Simulation summary

## WSi2 in I4/mmm, freestanding 1.14 nm (110) film, slab of 5 atomic layers, ordered F adlayer (5.6 atoms/nm²) on the top surface, 300 K, transport along [1-10]
DFT (r2SCAN) results
remark: not checked against measurements; magnetic here, unlike the bulk, perhaps spuriously; functionals differ widely on its moments
Sharvin conductance per width GSh/W at a Fermi-level offset of -0.2 eV: 4.69 G₀/nm
Sharvin conductance per width GSh/W at a Fermi-level offset of -0.1 eV: 6.25 G₀/nm
Sharvin conductance per width GSh/W at a Fermi-level offset of +0.1 eV: 5.19 G₀/nm
Sharvin conductance per width GSh/W at a Fermi-level offset of +0.2 eV: 5.23 G₀/nm

## Al3Ti in I4/mmm, free-standing 2.28 nm thick (112) film, D022 structure, 10 atomic layers, 300 K, current along [11-1]
DFT (r2SCAN) results
remark: not checked against measurements; magnetic here, unlike the bulk, perhaps spuriously; functionals differ widely on its moments
width-normalized ballistic conductance: 10.1 G₀/nm
ballistic Landauer conductance per cross-sectional area G/A: 0.342 ×10¹⁵ S/m²
bulk-normalized ballistic conductance per area: 0.663
bulk-normalized conductivity (CRTA, same τ as bulk): 0.428
majority-spin fraction of the ballistic conductance: 48 %

## ZrSi2 in Cmcm, free-standing 1.19 nm thick (110) film, 20 atomic layers, both faces Si-terminated and cut 0.37 Å above the next Si layer, 300 K, current along [1-10]
RPBE on rescaled r2SCAN geometries results
remark: not checked against measurements
width-normalized ballistic conductance: 3.49 G₀/nm
ballistic Landauer conductance per cross-sectional area G/A: 0.225 ×10¹⁵ S/m²
bulk-normalized ballistic conductance per area: 0.969
bulk-normalized conductivity (CRTA, same τ as bulk): 0.644

## AlNb3 in Pm-3n, freestanding 0.64 nm (110) film, 7-atomic-layer slab, both surfaces Nb-terminated, unrelaxed spacing of 0.92 Å to the subsurface Al layer, T = 300 K, transport along [1-10]
DFT (r2SCAN) results
remark: not checked against measurements
width-normalized ballistic conductance: 4.05 G₀/nm
ballistic Landauer conductance per cross-sectional area G/A: 0.488 ×10¹⁵ S/m²
bulk-normalized ballistic conductance per area: 0.487
bulk-normalized conductivity (CRTA, same τ as bulk): 0.527

## W2N in I41/amd, free-standing 0.38 nm thick (101) film, 6 atomic layers, both faces W-terminated and cut 0.94 Å above the next N/W layer, 300 K, current along [010]
PBEsol on rescaled r2SCAN geometries results
remark: not checked against measurements
Sharvin conductance per width GSh/W at a Fermi-level offset of -0.2 eV: 3.22 G₀/nm
Sharvin conductance per width GSh/W at a Fermi-level offset of -0.1 eV: 3.03 G₀/nm
Sharvin conductance per width GSh/W at a Fermi-level offset of +0.1 eV: 3.57 G₀/nm
Sharvin conductance per width GSh/W at a Fermi-level offset of +0.2 eV: 3.51 G₀/nm

## Re in P6_3/mmc, freestanding 4.02 nm (0001) film, 18-layer slab at 300 K, current in the [11-20] direction
PBEsol on rescaled r2SCAN geometries results
remark: not checked against measurements; a lower magnetic state may have been missed
Sharvin conductance per width GSh/W at a Fermi-level offset of -0.2 eV: 64.9 G₀/nm
Sharvin conductance per width GSh/W at a Fermi-level offset of -0.1 eV: 58.7 G₀/nm
Sharvin conductance per width GSh/W at a Fermi-level offset of +0.1 eV: 51.9 G₀/nm
Sharvin conductance per width GSh/W at a Fermi-level offset of +0.2 eV: 52.5 G₀/nm

## WC in P-6m2, freestanding 1.28 nm (0001) film, 9-atomic-layer slab, W termination on both surfaces, ordered F overlayer adsorbed on the upper one at a coverage of 6.8 atoms/nm², 300 K, current ∥ [11-20]
PBEsol on rescaled r2SCAN geometries results
remark: not checked against measurements
Sharvin conductance per width GSh/W at a Fermi-level offset of -0.2 eV: 6.08 G₀/nm
Sharvin conductance per width GSh/W at a Fermi-level offset of -0.1 eV: 6.12 G₀/nm
Sharvin conductance per width GSh/W at a Fermi-level offset of +0.1 eV: 6.39 G₀/nm
Sharvin conductance per width GSh/W at a Fermi-level offset of +0.2 eV: 6.38 G₀/nm

## MoSi2 in I4/mmm, free-standing 0.59 nm thick (101) film, 6 atomic layers, both faces Si-terminated and cut 0.99 Å above the next Mo layer, with 7.4 N atoms/nm² adsorbed in an ordered layer on the top face, 300 K, current along [1-1-1]
RPBE on rescaled r2SCAN geometries results
remark: not checked against measurements; partly reconstructed from the ideal cut; functionals differ widely on its moments
Sharvin conductance per width GSh/W at a Fermi-level offset of -0.2 eV: 3.62 G₀/nm
Sharvin conductance per width GSh/W at a Fermi-level offset of -0.1 eV: 3.41 G₀/nm
Sharvin conductance per width GSh/W at a Fermi-level offset of +0.1 eV: 3.74 G₀/nm
Sharvin conductance per width GSh/W at a Fermi-level offset of +0.2 eV: 3.65 G₀/nm

## ScAl2 in Fd-3m, freestanding 2.84 nm (111) film, 25-atomic-layer slab, both surfaces Al-terminated, unrelaxed spacing of 1.64 Å to the subsurface Sc layer, T = 300 K, transport along [10-1]
PBEsol on rescaled r2SCAN geometries results
remark: not checked against measurements
width-normalized ballistic conductance: 15.6 G₀/nm
ballistic Landauer conductance per cross-sectional area G/A: 0.429 ×10¹⁵ S/m²
bulk-normalized ballistic conductance per area: 0.787
bulk-normalized conductivity (CRTA, same τ as bulk): 0.633

## Ru in P6_3/mmc, freestanding 1.17 nm (10-10) film, 10 atomic planes, Ru termination top and bottom with bulk-truncated d12 = 0.78 Å, ordered F adsorption on the top side, coverage 8.7 atoms/nm², 300 K, I ∥ [1-210]
PBEsol on rescaled r2SCAN geometries results
remark: not checked against measurements; functionals differ widely on its moments
width-normalized ballistic conductance: 18.8 G₀/nm
ballistic Landauer conductance per cross-sectional area G/A: 1.25 ×10¹⁵ S/m²
bulk-normalized ballistic conductance per area: 0.851
bulk-normalized conductivity (CRTA, same τ as bulk): 0.584
majority-spin fraction of the ballistic conductance: 50 %
G_bal/G_bal,clean along the same crystal direction: 0.894

## Au in Fm-3m, freestanding 0.71 nm (111) film, slab of 3 atomic layers, ordered O adlayer (6.8 atoms/nm²) on the top surface, 300 K, transport along [10-1]
DFT (r2SCAN) results
remark: not checked against measurements; partly reconstructed from the ideal cut; the adsorbed layer is unstable against desorbing as molecules
width-normalized ballistic conductance: 4.53 G₀/nm
ballistic Landauer conductance per cross-sectional area G/A: 0.491 ×10¹⁵ S/m²
bulk-normalized ballistic conductance per area: 0.544
bulk-normalized conductivity (CRTA, same τ as bulk): 0.408
G_bal/G_bal,clean along the same crystal direction: 0.508

## Ag in Fm-3m, freestanding 1.19 nm (111) film, slab of 5 atomic layers, ordered N adlayer (6.9 atoms/nm²) on the top surface, 300 K, transport along [1-21]
RPBE on rescaled r2SCAN geometries results
remark: not checked against measurements; functionals differ widely on its moments
width-normalized ballistic conductance: 8.58 G₀/nm
ballistic Landauer conductance per cross-sectional area G/A: 0.547 ×10¹⁵ S/m²
bulk-normalized ballistic conductance per area: 0.660
bulk-normalized conductivity (CRTA, same τ as bulk): 0.405
majority-spin fraction of the ballistic conductance: 45 %
G_bal/G_bal,clean along the same crystal direction: 0.655

## NbP in I4_1md, freestanding 0.66 nm (112) film, thickness: 6 atomic layers, non-equivalent faces, top termination: Nb, top-side adsorbate: Cl (ordered, 3.4 atoms/nm²), T = 300 K, J ∥ [11-1]
RPBE on rescaled r2SCAN geometries results
remark: not checked against measurements; functionals differ widely on its moments
width-normalized ballistic conductance: 2.19 G₀/nm
ballistic Landauer conductance per cross-sectional area G/A: 0.258 ×10¹⁵ S/m²
bulk-normalized ballistic conductance per area: 6.99
bulk-normalized conductivity (CRTA, same τ as bulk): 3.73
majority-spin fraction of the ballistic conductance: 61 %
G_bal/G_bal,clean along the same crystal direction: 0.651

## Nb in Im-3m, freestanding 1.17 nm (110) film, slab of 5 atomic layers, ordered F adlayer (6.4 atoms/nm²) on the top surface, 300 K, transport along [1-1-1]
PBEsol on rescaled r2SCAN geometries results
remark: not checked against measurements
width-normalized ballistic conductance: 17.1 G₀/nm
ballistic Landauer conductance per cross-sectional area G/A: 1.14 ×10¹⁵ S/m²
bulk-normalized ballistic conductance per area: 0.595
bulk-normalized conductivity (CRTA, same τ as bulk): 0.387
G_bal/G_bal,clean along the same crystal direction: 0.823

## AlSc in Pm-3m, freestanding 3.1 nm (110) film, 13-layer slab at 300 K, current in the [001] direction
PBEsol on rescaled r2SCAN geometries results
remark: not checked against measurements
width-normalized ballistic conductance: 15.4 G₀/nm
ballistic Landauer conductance per cross-sectional area G/A: 0.388 ×10¹⁵ S/m²
bulk-normalized ballistic conductance per area: 1.04
bulk-normalized conductivity (CRTA, same τ as bulk): 0.942

## AlPt in P2_13, freestanding 1.22 nm (100) film, thickness: 10 atomic layers, both terminations: Al/Pt, cut 0.92 Å above the next Al/Pt layer, top-face adsorbate: H (ordered, 4.2 atoms/nm²), T: 300 K, current: in-plane <100> axis of higher conductance
PBEsol + non-self-consistent spin-orbit coupling on rescaled r2SCAN geometries results
remark: not checked against measurements
Sharvin conductance per width GSh/W at a Fermi-level offset of -0.2 eV: 4.92 G₀/nm
Sharvin conductance per width GSh/W at a Fermi-level offset of -0.1 eV: 4.57 G₀/nm
Sharvin conductance per width GSh/W at a Fermi-level offset of +0.1 eV: 4.62 G₀/nm
Sharvin conductance per width GSh/W at a Fermi-level offset of +0.2 eV: 4.37 G₀/nm